atomic oxygen occupying a subsurface interstice of the stepped Rh(211) facet, O coverage of 1.4 atoms/nm², most favorable site 2.15 to 4.3 Å beneath the surface | rev-vdW-DF2 | ν_min(O) (lowest of 3 modes, fixed host): 561 cm⁻¹ | frequency ν of the second stiffest of the three localized O modes with the host held fixed: 583 cm⁻¹ | wavenumber ν̃ of the highest of three localised oxygen vibrations in a static lattice: 633 cm⁻¹
additional O atom in a-Ni₆₀Nb₄₀, in one cell, at the highest saddle of the easiest endless path, with nearby atoms Nb 1.96, Ni 1.97, Nb 2.01, Ni 2.09, Nb 2.19 Å away | DFT (r2SCAN) (remark: a learned potential made the glass; no mode is imaginary here, as the unstable one also moves the host) | oxygen vibrational wavenumber in the fixed host (lowest of three modes): 20 cm⁻¹ | median of the three oxygen vibration frequencies in the frozen-host approximation: 328 cm⁻¹ | wavenumber of the highest of three localised oxygen modes in a rigid host: 678 cm⁻¹
the transition state for diffusion of O into the Al-terminated θ-CuAl2(001) surface, the most weakly bound atom of an adsorbed layer of 5.5 O atoms/nm² (4 per cell), with the others left on the surface, between its most stable site up to 2.15 Å deep and that 2.15 to 5 Å deep | rev-vdW-DF2 | smaller of the two oxygen normal-mode frequencies transverse to the reaction path with the host immobilized: 267 cm⁻¹ | frozen-host vibration frequency of the oxygen atom for the harder of its two modes transverse to the path: 559 cm⁻¹
transition state for diffusion of O into the TiN(100) surface, between the most stable absorbed states of O at depths ≤ 2.15 Å and 2.15–4.3 Å, at 1.4 atoms/nm² | rev-vdW-DF2 | smaller of the two oxygen normal-mode frequencies transverse to the reaction path with the host immobilized: 723 cm⁻¹ | frozen-host vibration frequency of the oxygen atom for the harder of its two modes transverse to the path: 803 cm⁻¹
activated complex for oxygen diffusion into the (010) face of NiSi terminated by nickel and silicon, b < a < c setting, 1.7 O/nm², between the most stable site within 2.15 Å of the surface and that 2.15–4.3 Å deep | rev-vdW-DF2 (remark: rough, as the saddle is mainly a motion of other atoms; the saddle leads to a state with a displaced host atom) | smaller of the two oxygen normal-mode frequencies transverse to the reaction path with the host immobilized: 400 cm⁻¹ | frozen-host vibration frequency of the oxygen atom for the harder of its two modes transverse to the path: 547 cm⁻¹
transition state for diffusion of O into the Si-terminated MnP-type RhSi(011) surface, axes b < a < c, the most weakly bound atom of an adsorbed layer of 5.1 O atoms/nm² (4 per cell), with the others left on the surface, between its most stable site on the surface and that up to 2.15 Å deep | rev-vdW-DF2 (remark: the saddle leads to a state with a displaced host atom) | smaller of the two oxygen normal-mode frequencies transverse to the reaction path with the host immobilized: 459 cm⁻¹ | frozen-host vibration frequency of the oxygen atom for the harder of its two modes transverse to the path: 726 cm⁻¹